DFT (r2SCAN) gives AlIr₂V [P4/mmm, #123] a log moment slope with log volume of 3.68 and a hydrostatic bulk modulus of 261 GPa.